Simulation summary

* rhombohedral In4Al3N2As5 (space group R3m, No. 160): MS0 (remark: doubtful: it includes the strain energy of another functional's geometry) E_form -0.19 eV/atom
* monoclinic C4H6N6O3 (space group C2/c, No. 15): PBEsol+D3(BJ) (remark: doubtful: it includes the strain energy of another functional's geometry) E_form -0.32 eV/atom